Simulation summary

Bi2Li4O (No. 65) / vdW-DF3-opt2 / magnetization M 0.0 μ_B/atom
Ca3IrLa (No. 221) / r²SCAN / enthalpy of formation -0.1 eV atom⁻¹
AgAl4K3O8 (No. 14), (101) surface / r2SCAN+rVV10 / surface energy γ 1.3 J/m^2
As4Ga6GeSe5 (No. 5) / r2SCAN+rVV10 / V/N 24 Å3/atom
B2Se4Zn (No. 82) / DD-r2SCANH with spin-orbit coupling / lowest direct band-to-band transition energy minus band gap in DD-r2SCANH 0.07 eV
ordered BeIn0.5Ga1.5SnAs4 (No. 3) / r²SCAN / enthalpy of formation -0.3 eV atom⁻¹
platinum(II) sulfide (PtS) (No. 180), (10-12) surface / r²SCAN / surface energy γ 0.6 J/m^2
CaYPS (R3m), carriers: holes, per-atom: 0.1 / r²SCAN / r2SCAN Tc for p-type doping of 0.1 holes per atom 0.0 K / anisotropic Tc at a doping of 0.1 holes per atom (r2SCAN) 0.0 K / r2SCAN electron-phonon coupling constant λ at a doping of 0.1 holes per atom 0.29 / logarithmic average frequency of the Eliashberg function α²F(ω) from r2SCAN with 0.1 doped holes per atom 16.1 meV
CrMg4S5 (No. 12) / r²SCAN / D_calc 2.96 g/cc / energy above the convex hull of competing phases 42 meV per atom / cohesive energy 3.98 eV atom⁻¹
cesium monoantimonide (CsSb) (No. 62) / r2SCAN+rVV10 / shear modulus 7 GPa / tensile modulus 17 GPa
GaS4ScZn (No. 82) / r2SCAN, quasi-harmonic to first order / average linear CTE at 300 K (r2SCAN) 5.3 ×10⁻⁶ K⁻¹ / linear thermal expansivity α averaged from 300 K to 1000 K using the r2SCAN meta-GGA 6.1 ×10⁻⁶ K⁻¹ / r2SCAN-calculated mean Grüneisen constant at 300 K 0.42 / r2SCAN thermal pressure coefficient at 300 K 0.68 MPa/K
CsCuGeSe3 (Fddd), (011) surface / r²SCAN / ionisation energy 3.9 eV